Calculated properties

Compound & Space group & System & Functional & Remark & Result \\
\hline
w-Al$_{0.67}$Sc$_{0.33}$N with 4.17% As on the anion sublattice & - & zero pressure, one Al$_{32}$Sc$_{16}$N$_{46}$As$_{2}$ SQS, single-domain state & DFT-PBEsol & not checked against measurements & piezoelectric modulus e$_{33}$ 2.10 C/m2; piezoelectric modulus e$_{31}$ -0.62 C/m2; piezoelectric modulus e$_{15}$ -0.27 C/m2; e31,f -1.74 C/m2 \\
hafnon (HfSiO$_{4}$) & - & vacancy–vacancy defect pair (V$_{\mathrm{Hf}}$–V$_{\mathrm{O}}$), charge -3, spin 1/2, about Cs symmetry, nucleus: O with 1 Si at 1.60 Å and 1 Hf at 1.97 Å, 4.0 Å from the atom with the most spin & r²SCAN on HSE06 geometries & - & ¹⁷O quadrupole coupling constant -3.39 MHz; Voronoi atomic spin population ρ 0.019 electrons \\
SrPtSb & P$\bar{6}$m2 & r2SCAN-optimized geometry & r²SCAN+SOC & without dispersion, so weakly bound layers or chains may lie too far apart & a-axis ρ₀λ figure of merit in the constant-mean-free-path approximation 13.3 ×10⁻¹⁶ Ω m²; c-axis ρ₀λ figure of merit in the constant-mean-free-path approximation 29.2 ×10⁻¹⁶ Ω m²; ρ·λ (constant-MFP model, with ρ taken as 3/Tr σ) 16.3 ×10⁻¹⁶ Ω m² \\
alpha-Al$_{2}$O$_{3}$ & R$\bar{3}$c & Cu in an interstitial position & DFT (r2SCAN) & the spin is unsure; a lower state may be missing & number of singly occupied orbitals in the +3 charge state 2; number of singly occupied orbitals in the +2 charge state 1; number of singly occupied orbitals in the +1 charge state 0.0; number of singly occupied orbitals in the 0 charge state 1; number of singly occupied orbitals in the -1 charge state 0.0 \\